Computed values

MgZn2SSe2 (I-4m2) was studied in GGA-PBEsol, where its average volume per atom equals 22.4 A^3/atom.